{"formula": "surface reaction Ti(CH3CH(CH3)O)3(ads) → Ti(CH3CH(CH3)O)2(ads) + CH3CH(CH3)O(ads) on Al3Ti(110) with Al termination", "xc": "r²SCAN+rVV10//rev-vdW-DF2", "remark": "the same calculation in rev-vdW-DF2 missed its lab check; may include the slab's own magnetism", "activation energy from the adsorbed reactant [eV]": 0.92}
{"formula": "the gas-phase reaction Ge(NMe2)4 → GeH(NMe2)3 + MeN=CH2", "xc": "ωB97M(2)//PBE0-D3(BJ)", "remark": "not checked against measurements", "single-step enthalpy barrier at 298 K [kJ/mol]": 310.6}